{"compound": "CuZr", "space_group": "Pm-3m", "system": "+1% uniaxial strain along [110], other dimensions held", "method": "DFT (PBEsol)", "calculated band gap [eV]": 0.00}